beta-Mn2V2O7 in C2/m, (110) surface / r2SCAN+U / adsorption energy of H2O on a metal or metalloid ion: -0.87 eV / adsorption energy of NH3 on a metal or metalloid ion: -1.02 eV / adsorption energy of H2O on a metal or metalloid ion less that of NH3: 0.15 eV
HoMgGe in P-62m, No. 189 / r²SCAN / volume: 22 Å³/atom
TlUF6 in Fm-3m, No. 225 / r2SCAN+rVV10 / density: 4.11 g/cm³ / energy above competing phases: 51 meV/atom / cohesive energy: 5.04 eV/atom
K2CdSnTe4 in I-42m / r²SCAN / volume: 35 Å³/atom
In3GaO6 in R-3 / r²SCAN / volume: 12 Å³/atom
Cd2Nb2O7 in Fd-3m / a search for surface states (r2SCAN) (remark: a learned potential puts a cut that couldn't be used 0.16 J/m² lower; the crystal distorts in a learned potential) / calculated semilocal surface band gap: 1.77 eV
MnCoGe in P63mc, (10-12) surface / r²SCAN (remark: on the first side of (10−12), N next to Co and Mn, H to Co) / barrier to splitting gaseous NH3 in r2SCAN: 0.11 eV / barrier to splitting adsorbed NH3 in r2SCAN: 0.96 eV / transition-state energy for splitting NH3 in r2SCAN: 0.112 eV
Y6CoBi2 in Imm2, No. 44 / r²SCAN / shear modulus: 34 GPa / Young's modulus: 84 GPa
A15 Ta3Sn(310) / r²SCAN / surface energy: 2.2 J/m2
ferroelectric lithium niobate, neutral V_O center / r2SCAN with the RPA's correction / energy of a vacancy of O with the RPA's correction: 6.33 eV
Hf3C2Sb(0001) in P6_3/mmc, No. 194 / r²SCAN (remark: on the Hf side of (0001), next to Hf) / energy of H2's fragments side by side in r2SCAN: -3.10 eV
La2HgO2S2(20-1) in C2/m, No. 12 / r²SCAN / surface energy: 0.6 J/m2
Nb3VTe8 in P-6m2, No. 187 / r2SCAN+rVV10 / volume: 27 Å³/atom
Y16WMo15O48 in P-1, No. 2 / r2SCAN+U / magnetic moment: 0.0 μB/atom
Cr7Tc in R-3m / r²SCAN / magnetic moment: 0.0 μB/atom
gamma-ferric oxyhydroxide in Cmc2_1, No. 36 / r2SCAN+U+rVV10 / magnetic moment: 0.0 μB/atom
CaSc2O4 in Pnma / r²SCAN / formation energy: -3.7 eV/atom
Na2ZrTe3 in C2/m / r²SCAN / shear modulus: 18 GPa / Young's modulus: 45 GPa
TiTa4W3(112) in Pmmm, No. 47 / GGA-PBEsol / surface energy: 2.9 J/m2
1T-chromium ditelluride / r2SCAN+D3 / shear modulus: 17 GPa / Young's modulus: 44 GPa
Cu2Ga2TeSe3 in C2, No. 5 / derived from HSE06, and from the study of doping limits (r2SCAN, against HSE06's band edges) / span between the two doping limits: 1.05 eV
niobium monohydride in Cccm, No. 66 / r²SCAN / density: 7.51 g/cm³ / energy above competing phases: -17 meV/atom / cohesive energy: 4.66 eV/atom / states at Fermi level: 0.25 per eV per atom [measured: NbH (phase not stated): density = 7.6 g/cm³]
LaNi2Al5 in Immm / r²SCAN / volume: 17 Å³/atom
SrGaAsO(100) in Cmcm, No. 63 / r2SCAN+rVV10 (remark: the crystal distorts in a learned potential) / semilocal ionisation energy: 3.59 eV / semilocal electron affinity: 2.97 eV
NaSc3S4 in P63/mmc / r²SCAN / shear modulus: 38 GPa / Young's modulus: 98 GPa
LiVSiO4 in Pnma, No. 62 / r2SCAN+U / density: 3.59 g/cm³ / energy above competing phases: 15 meV/atom
Sc6CN2 in C2/m, No. 12, Li_i center / r²SCAN / binding energy of one added Li atom: -2.19 eV / voltage for one added Li atom: -2.19 V / volume that one added Li atom takes up: 13.3 Å³ / change of the cell's net moment with one Li atom added: 0.00 μB
MnCu4 in I4/m, No. 87 / r²SCAN / largest atomic moment: 3.83 μB / magnetisation: 0.78 T / size of the spin polarisation at Fermi level: 6 % / lead of parallel spins over the best other order: 112 meV per magnetic atom
SmCuCd in P-62m, No. 189 / r²SCAN / energy of the cheapest swap of two unlike atoms: 0.53 eV
Ba3PtGa2 in C2/c, No. 15 / r²SCAN / volume: 33 Å³/atom
BeCdSn2P4 in I-4 / the study of doping limits (r2SCAN+rVV10, against HSE06's band edges) / n-type doping limit below the conduction-band bottom: 0.21 eV / p-type doping limit above the valence-band top: 0.22 eV / lower doping limit: 0.21 eV
MgZnO2 in Pmc2_1, No. 26 / HSE06 (on a learned potential's structures, which DFT didn't relax again where its forces were small, with any size correction from that potential's own relaxations, and in HSE06's lattice) / migration barrier for interstitial H along the easiest path, by HSE06: 0.73 eV